DFT results

gaseous CrBr2, name: chromium dibromide
functional: ωB97X-D3(BJ)
Cr-Br distance (center to ligand): 2.319 Å
Br-Cr-Br angle: 146 degrees